Calculated properties

DFT (PBEsol) gives magnesium cadmium oxide (Mg3CdO4) [Pmmm] an electron effective mass of 0.27 m_0. r2SCAN+D3(BJ) predicts that C2N2Te2Se [Pnma] (at 1 gigapascals) has an electron effective mass of 0.57 m_0.